Relaxed structures from a DFT study of a Si dangling bond (backed by one Ge, one O and one Si) near the interface of HfO2/SiO2 on Si0.5Ge0.5(001) strained to Si

They can include metastable forms and reference structures, such as a clean host or a free molecule. Learned potentials proposed many of the starting structures, and made any amorphous part.

A reaction's end (Ge40H5Hf33O130Si82, charge +1), relaxed in HSE06:
290
Lattice="10.8885 0 0 0 10.8885 0 1.0953 -0.3708 38.3968" pbc="T T T"
O 2.844 2.731 0.025
O 8.31 8.113 0.077
Si 4.028 3.843 0.172
Si 1.965 7.048 0.246
Si 9.458 9.258 0.151
Si 4.027 9.432 0.233
Si 1.594 1.723 0.276
Si 7.475 1.797 0.441
Si 7.209 6.959 0.353
Si 9.102 3.603 0.452
Si 0.197 8.094 1.445
Si 2.828 0.083 1.503
Ge 5.593 8.216 1.532
Si 8.469 0.03 1.573
Si 5.637 2.737 1.553
Si 3.019 5.478 1.575
Ge 0.064 2.783 1.675
Si 8.299 5.401 1.688
Si 4.245 1.37 2.916
Si 9.755 6.779 2.938
Ge 1.533 9.505 2.886
Ge 7.006 9.592 2.943
Ge 1.542 4.188 2.974
Ge 4.309 6.83 3.029
Ge 9.743 1.307 3.11
Ge 6.919 4.08 3.069
Si 5.574 0.014 4.343
Si 2.905 2.736 4.301
Si 8.377 8.159 4.29
Si 8.351 2.726 4.416
Si 0.16 5.479 4.406
Si 2.916 8.216 4.354
Ge 5.624 5.476 4.498
Ge 0.25 10.827 4.452
Ge 6.97 1.348 5.755
Ge 1.605 1.403 5.801
Ge 4.176 4.082 5.797
Si 9.713 4.089 5.786
Ge 1.562 6.838 5.752
Ge 7.06 6.869 5.822
Si 4.264 9.544 5.771
Ge 9.664 9.494 5.786
Si 2.947 0.015 7.185
Si 8.345 0.018 7.166
Ge 5.608 2.73 7.176
Si 11.047 2.726 7.178
Si 8.39 5.442 7.19
Si 2.891 5.497 7.189
Si 5.607 8.192 7.182
Ge 11.065 8.156 7.205
Ge 4.26 1.379 8.627
Si 9.688 1.361 8.557
Ge 1.545 4.107 8.562
Ge 6.991 4.107 8.591
Si 4.265 6.813 8.57
Ge 9.691 6.8 8.64
Ge 7.013 9.537 8.575
Ge 1.561 9.557 8.591
Si 10.995 -0.016 9.947
Ge 5.672 0.024 10.025
Si 8.336 2.694 9.959
Si 2.938 2.812 9.982
Ge 11.076 5.435 10.048
Si 5.586 5.451 9.973
Si 2.944 8.176 9.96
Si 8.352 8.197 10.02
Ge 1.541 1.368 11.22
Si 4.295 4.119 11.429
Ge 9.616 4.067 11.396
Ge 6.957 6.808 11.368
Ge 1.589 6.858 11.408
Ge 4.293 9.52 11.4
Si 9.679 9.547 11.423
Ge 7.029 1.391 11.49
Si 2.918 0.09 12.633
Ge 11.035 2.631 12.689
Si 2.988 5.53 12.798
Si 8.275 5.458 12.793
Si 11.057 8.202 12.775
Si 8.336 -0.052 12.895
Si 5.608 2.748 12.861
Ge 5.664 8.172 12.893
Ge 1.588 4.056 13.975
Ge 1.612 9.613 14.031
Si 4.239 1.311 14.142
Si 9.665 6.841 14.109
Ge 9.738 1.28 14.246
Ge 6.941 4.121 14.303
Ge 4.21 6.885 14.372
Ge 7.024 9.527 14.456
Si 10.846 5.179 15.199
Si 2.643 2.502 15.37
Si 0.544 0.2 15.507
Si 8.673 2.965 15.472
Si 3.271 8.799 15.512
Si 5.055 10.443 15.502
Si 5.84 5.777 15.654
Si 8.245 7.832 15.736
O 1.556 1.413 15.914
O 9.788 4.117 15.903
O 7.066 6.769 16.082
H 0.692 5.835 16.359
O 3.086 3.298 16.721
O 8.186 2.218 16.839
H 5.296 0.031 16.894
O 11.223 10.292 16.931
O 2.508 8.694 16.998
O 5.133 5.433 17.078
O 8.972 8.023 17.235
H 10.761 5.904 17.381
Si 1.335 9.411 17.867
O 6.504 3.577 18.231
Si 7.867 2.726 18.335
Si 2.652 3.344 18.272
O 10.243 5.922 18.252
O 1.113 3.946 18.411
Si 5.339 4.668 18.472
Si 9.822 7.6 18.529
O 11.267 8.275 18.541
O 9.247 3.509 18.796
O 2.718 1.876 18.898
O 3.855 4.197 18.957
Si 10.577 4.387 19.046
O 2.004 10.261 19.056
O 7.483 1.523 19.305
O 5.961 5.584 19.644
Si 2.111 0.763 19.886
O 9.057 7.671 19.944
O 0.611 1.291 20.24
O 6.704 10.076 20.296
Si 7.566 0.546 20.582
O 10.719 4.785 20.56
O 9.169 0.27 20.727
O 2.976 0.596 21.222
Si 6.407 5.201 21.159
Si 10.413 1.036 21.389
O 7.85 4.538 21.409
Si 9.236 7.98 21.561
Hf 6.021 8.817 21.643
O 5.307 4.172 21.783
O 6.417 6.678 21.844
O 10.419 8.935 21.871
O 7.126 1.193 21.979
O 3.279 5.767 22.001
O 10.056 2.427 22.21
Hf 9.715 4.459 22.215
O 4.177 8.236 22.174
O 9.344 6.579 22.404
O 7.9 8.577 22.351
O 2.887 3.155 22.52
Si 3.915 4.382 22.543
O 1.588 7.706 22.477
O 11.024 0.27 22.673
Si 3.052 7.201 22.697
O 5.434 10.276 22.916
Hf 3.179 1.046 23.145
Hf 0.725 9.234 23.449
O 11.306 4.811 23.48
O 2.611 9.961 23.611
Hf 7.604 6.662 23.676
Hf 6.614 0.857 23.876
O 4.935 1.958 23.917
O 1.599 1.822 24.041
O 3.866 4.622 24.19
O 6.505 5.033 24.156
Hf 10.462 1.539 24.307
O 8.437 2.002 24.33
O 8.887 4.872 24.262
O 3.388 7.234 24.367
O 5.911 7.636 24.371
Hf 1.87 3.835 24.517
Hf 4.466 9.213 24.472
O 11.492 7.834 24.982
Hf 10.457 6.042 25.074
O 8.766 7.452 25.119
O 10.668 10.607 25.07
O 6.247 10.17 25.233
Hf 5.072 5.935 25.326
O 3.737 0.343 25.379
Hf 7.52 3.618 25.356
O 11.035 3.073 25.593
O 1.41 5.494 25.785
O 6.613 1.69 25.867
Hf 4.573 2.199 26.055
O 2.745 3.005 26.218
O 5.611 4.019 26.253
Hf 2.186 7.326 26.347
O 3.739 8.787 26.361
O 6.733 6.272 26.653
O 3.785 6.041 26.837
O 9.82 6.001 26.94
O 8.634 9.773 26.857
Hf 6.848 -0.245 27.105
Hf 8.332 7.59 27.128
Hf 10.552 10.428 27.131
O 1.484 0.776 27.179
O 8.017 3.763 27.241
O 1.31 9.123 27.203
Hf 3.042 10.476 27.251
O 9.956 1.46 27.367
Hf 0.966 2.713 27.505
O 4.726 0.888 27.67
O 6.539 8.816 27.894
Hf 6.544 4.925 28.235
O 1.976 6.907 28.397
O 10.005 7.94 28.353
O 7.293 1.144 28.517
O 10.417 3.917 28.531
O 2.278 3.787 28.646
Hf 8.905 2.5 28.716
O 4.946 3.673 28.782
Hf 3.408 5.472 28.825
O 8.055 6.184 28.875
Hf 9.987 5.859 29.089
O 5.251 6.393 29.174
O 2.797 9.728 29.203
O 10.653 10.332 29.201
Hf 0.862 8.513 29.313
Hf 5.632 1.888 29.543
O 0.955 1.871 29.677
O 7.333 3.473 29.74
Hf 5.802 8.332 29.728
O 5.44 10.484 29.972
O 3.765 1.511 30.221
O 11.1 6.936 30.441
Hf 2.388 2.972 30.534
O 9.304 1.877 30.598
O 2.931 5.105 30.702
O 7.413 8.212 30.707
Hf 10.927 0.488 30.918
Hf 3.647 10.371 30.853
O 9.576 4.657 31.078
O 4.442 8.483 31.22
O 0.929 9.359 31.216
O 5.886 2.503 31.573
Hf 7.964 3.245 31.737
O 1.979 0.852 31.923
O 1.095 3.69 31.985
Si 10.617 4.498 32.293
Si 7.748 8.405 32.274
O 3.54 3.387 32.388
O 7.106 4.924 32.419
O 9.206 7.842 32.529
Hf 11.195 7.866 32.483
O 9.911 0.099 32.604
O 2.433 7.215 32.589
O 7.501 9.95 32.647
Si 4.86 2.601 32.844
Hf 2.552 5.19 32.79
O 11.276 5.811 32.943
O 7.843 1.703 32.955
O 3.245 9.842 33.017
O 6.539 7.59 33.086
O 4.283 1.118 33.197
Si 8.442 0.246 33.254
Si 2.775 0.475 33.315
O 4.764 5.955 33.273
Hf 4.091 7.955 33.294
O 9.806 3.58 33.393
Si 6.412 5.942 33.427
O 5.454 3.311 34.183
O 11.213 8.713 34.272
O 1.949 0.779 34.627
O 2.473 5.21 34.746
O 7.217 5.845 34.84
O 8.293 0.065 34.874
Si 10.015 3.425 35.057
O 3.453 7.62 35.145
O 11.537 2.87 35.408
O 8.819 2.5 35.58
O 9.667 4.904 35.586
O 9.293 7.454 35.586
O 3.511 2.523 35.66
Si 5.134 2.783 35.71
Si 10.785 8.132 35.706
O 6.223 1.562 35.83
Si 1.982 1.94 35.768
Si 8.521 6.048 35.798
Si 2.478 6.458 35.768
Si 7.834 1.24 35.881
O 11.862 6.984 36.059
O 5.463 3.771 36.966
O 10.837 9.203 36.957
O 1.899 1.229 37.219
O 2.897 5.887 37.231
O 7.913 5.953 37.298
O 8.152 0.787 37.386
H 5.723 9.609 37.386
H 10.661 3.647 37.512
O 3.994 7.95 38.227

A reaction's end (Ge40H5Hf33O130Si82, charge +1), relaxed in HSE06:
290
Lattice="10.8885 0 0 0 10.8885 0 1.0953 -0.3708 38.3968" pbc="T T T"
O 2.84 2.734 0.045
O 8.304 8.118 0.093
Si 9.456 9.257 0.149
Si 4.026 3.843 0.173
Si 1.962 7.047 0.241
Si 4.023 9.435 0.239
Si 1.589 1.724 0.279
Si 7.473 1.797 0.438
Si 7.205 6.958 0.354
Si 9.099 3.605 0.456
Si 0.194 8.091 1.445
Si 2.823 0.085 1.51
Ge 5.589 8.215 1.536
Si 8.467 0.031 1.573
Si 5.634 2.736 1.555
Si 3.015 5.479 1.577
Ge 0.059 2.783 1.682
Si 8.294 5.401 1.694
Si 4.241 1.371 2.921
Si 9.751 6.779 2.943
Ge 1.527 9.504 2.889
Ge 7.002 9.594 2.946
Ge 1.538 4.191 2.979
Ge 4.302 6.831 3.032
Ge 9.735 1.306 3.114
Ge 6.913 4.078 3.073
Si 5.569 0.014 4.349
Si 2.9 2.738 4.305
Si 8.371 8.16 4.294
Si 8.343 2.725 4.421
Si 0.155 5.481 4.415
Si 2.91 8.217 4.358
Ge 5.617 5.475 4.501
Ge 0.243 10.825 4.454
Ge 6.963 1.348 5.765
Ge 1.597 1.402 5.803
Ge 4.17 4.083 5.803
Si 9.705 4.087 5.79
Ge 1.558 6.843 5.763
Ge 7.053 6.867 5.825
Si 4.258 9.544 5.778
Ge 9.657 9.494 5.793
Si 2.939 0.016 7.19
Si 8.339 0.016 7.175
Ge 5.599 2.731 7.185
Si 11.037 2.722 7.182
Si 8.38 5.439 7.193
Si 2.886 5.498 7.198
Si 5.601 8.19 7.187
Ge 11.06 8.162 7.217
Ge 4.248 1.38 8.635
Si 9.68 1.359 8.568
Ge 1.532 4.106 8.563
Ge 6.983 4.107 8.602
Si 4.263 6.813 8.581
Ge 9.684 6.795 8.641
Ge 7.005 9.533 8.583
Ge 1.555 9.567 8.607
Ge 5.66 0.021 10.028
Si 10.987 -0.005 9.971
Si 8.325 2.688 9.97
Si 2.924 2.818 9.987
Si 5.583 5.452 9.99
Si 2.94 8.178 9.969
Si 8.348 8.188 10.021
Ge 11.066 5.431 10.054
Ge 1.536 1.388 11.248
Si 4.275 4.124 11.436
Ge 9.605 4.066 11.407
Ge 6.96 6.811 11.388
Ge 1.58 6.853 11.41
Ge 4.287 9.518 11.408
Si 9.673 9.532 11.426
Ge 7.015 1.383 11.496
Si 2.908 0.084 12.643
Ge 10.999 2.633 12.734
Si 8.263 5.434 12.824
Si 2.99 5.555 12.814
Si 11.063 8.199 12.785
Si 8.32 -0.079 12.887
Si 5.582 2.744 12.853
Ge 5.662 8.177 12.907
Ge 1.637 4.053 14.024
Ge 1.607 9.612 14.045
Si 4.236 1.298 14.142
Si 9.637 6.891 14.142
Ge 9.711 1.231 14.256
Ge 6.891 4.107 14.314
Ge 4.211 6.905 14.39
Ge 7.026 9.517 14.476
Si 10.687 5.044 15.005
Si 2.655 2.458 15.407
Si 0.525 0.175 15.532
Si 8.568 2.866 15.461
Si 3.275 8.821 15.53
Si 5.065 10.451 15.512
Si 5.819 5.775 15.678
O 9.718 4.039 15.806
Si 8.229 7.839 15.806
O 1.528 1.403 15.909
O 7.058 6.754 16.085
H 2.184 5.833 16.584
O 3.113 3.256 16.733
O 8.119 2.15 16.838
H 5.304 0.053 16.898
O 11.209 10.277 16.946
O 2.53 8.748 17.008
O 5.099 5.439 17.086
H 1.948 6.351 17.067
O 8.967 8.057 17.248
Si 1.316 9.391 17.895
O 6.477 3.569 18.183
O 10.159 5.894 18.191
Si 7.85 2.728 18.334
Si 2.616 3.34 18.281
O 1.089 3.928 18.347
Si 5.315 4.651 18.476
Si 9.858 7.466 18.491
O 11.286 8.22 18.511
O 9.235 3.497 18.719
O 2.705 1.864 18.894
Si 10.536 4.478 18.924
O 3.83 4.191 18.958
O 1.981 10.252 19.076
O 7.449 1.549 19.325
O 5.956 5.56 19.639
Si 2.1 0.761 19.895
O 9.087 7.677 19.917
O 0.605 1.291 20.243
O 6.693 10.087 20.296
O 10.717 4.733 20.488
Si 7.557 0.555 20.588
O 9.159 0.283 20.721
O 2.977 0.597 21.223
Si 6.415 5.189 21.154
Si 10.405 1.042 21.387
O 7.859 4.535 21.399
Si 9.254 7.975 21.519
Hf 6.033 8.813 21.64
O 5.314 4.16 21.78
O 6.414 6.668 21.832
O 10.423 8.937 21.869
O 7.125 1.196 21.99
O 3.292 5.766 21.996
Hf 9.754 4.474 22.148
O 10.054 2.427 22.22
O 4.185 8.238 22.178
O 7.911 8.561 22.325
O 9.363 6.576 22.383
O 2.891 3.156 22.518
Si 3.924 4.379 22.54
O 1.595 7.705 22.472
O 11.02 0.272 22.67
Si 3.059 7.2 22.692
O 5.445 10.272 22.916
Hf 3.18 1.046 23.146
Hf 0.726 9.235 23.439
O 11.316 4.812 23.461
Hf 7.621 6.651 23.65
O 2.616 9.961 23.609
Hf 6.615 0.856 23.881
O 4.937 1.96 23.92
O 1.602 1.823 24.039
O 6.51 5.031 24.149
O 3.873 4.621 24.187
Hf 10.46 1.546 24.293
O 8.435 1.996 24.337
O 8.892 4.874 24.254
O 3.394 7.231 24.363
O 5.922 7.632 24.355
Hf 1.874 3.836 24.505
Hf 4.473 9.206 24.461
O 11.495 7.835 24.974
Hf 10.46 6.038 25.055
O 8.767 7.45 25.104
O 10.671 10.614 25.065
O 6.246 10.165 25.236
Hf 7.533 3.623 25.343
Hf 5.081 5.939 25.316
O 3.739 0.349 25.379
O 11.037 3.08 25.585
O 1.413 5.495 25.774
O 6.613 1.689 25.872
Hf 4.577 2.207 26.053
O 2.746 3.01 26.214
O 5.62 4.025 26.251
Hf 2.188 7.326 26.335
O 3.741 8.786 26.353
O 6.734 6.279 26.651
O 3.789 6.042 26.83
O 9.823 6.004 26.928
O 8.638 9.774 26.851
Hf 6.853 -0.242 27.101
Hf 8.336 7.589 27.111
Hf 10.557 10.433 27.119
O 1.488 0.78 27.18
O 8.021 3.764 27.236
O 1.312 9.125 27.196
Hf 3.047 10.479 27.238
O 9.961 1.464 27.366
Hf 0.968 2.717 27.49
O 4.725 0.892 27.672
O 6.543 8.819 27.893
Hf 6.545 4.925 28.223
O 10.009 7.939 28.346
O 1.971 6.904 28.388
O 7.296 1.144 28.519
O 10.42 3.92 28.528
O 2.279 3.788 28.643
Hf 8.906 2.504 28.708
O 4.946 3.672 28.777
Hf 3.408 5.474 28.814
O 8.06 6.182 28.868
Hf 9.991 5.864 29.074
O 5.251 6.394 29.17
O 2.801 9.724 29.195
O 10.656 10.333 29.197
Hf 0.865 8.516 29.303
Hf 5.632 1.887 29.536
O 0.956 1.873 29.682
O 7.331 3.473 29.737
Hf 5.805 8.331 29.721
O 5.438 10.482 29.971
O 3.767 1.511 30.226
O 11.098 6.943 30.439
Hf 2.391 2.974 30.528
O 9.303 1.877 30.595
O 2.932 5.109 30.698
O 7.413 8.211 30.708
Hf 3.643 10.368 30.845
Hf 10.927 0.49 30.91
O 9.576 4.653 31.082
O 4.445 8.482 31.22
O 0.938 9.362 31.211
O 5.888 2.502 31.575
Hf 7.964 3.245 31.727
O 1.981 0.852 31.927
O 1.101 3.693 31.984
Si 10.62 4.498 32.293
Si 7.75 8.41 32.272
O 3.544 3.393 32.387
O 7.112 4.923 32.423
O 9.208 7.849 32.532
Hf 11.196 7.868 32.47
O 9.915 0.098 32.602
O 2.435 7.219 32.588
O 7.501 9.954 32.648
Si 4.862 2.604 32.842
Hf 2.553 5.193 32.78
O 11.277 5.814 32.94
O 7.851 1.71 32.961
O 3.253 9.846 33.021
O 6.544 7.593 33.089
Si 8.446 0.249 33.25
O 4.284 1.127 33.213
Si 2.779 0.477 33.314
O 4.769 5.957 33.273
Hf 4.096 7.958 33.286
O 9.818 3.58 33.401
Si 6.416 5.944 33.426
O 5.453 3.316 34.186
O 11.219 8.708 34.271
O 1.953 0.779 34.632
O 2.474 5.21 34.742
O 7.219 5.846 34.843
O 8.298 0.067 34.874
Si 10.021 3.426 35.058
O 3.459 7.622 35.146
O 11.541 2.872 35.423
O 8.827 2.501 35.591
O 9.67 4.902 35.597
O 9.298 7.452 35.596
O 3.514 2.522 35.676
Si 5.137 2.784 35.707
Si 10.791 8.129 35.702
O 6.228 1.566 35.835
Si 1.985 1.939 35.77
Si 8.524 6.047 35.797
Si 2.484 6.459 35.76
Si 7.838 1.241 35.877
O 11.87 6.986 36.069
O 5.463 3.768 36.973
O 10.837 9.199 36.959
O 1.899 1.228 37.226
O 2.905 5.888 37.228
O 7.914 5.954 37.302
O 8.151 0.786 37.387
H 5.721 9.615 37.395
H 10.667 3.656 37.522
O 3.988 7.955 38.239
